Calculated properties

orthorhombic AlGa3As2P2 [No. 35] by GFN1-xTB (tight binding) => enthalpy of mixing ΔH_mix from the P-43m end members AlGa3P4 and AlGa3As4 -22.75 meV atom⁻¹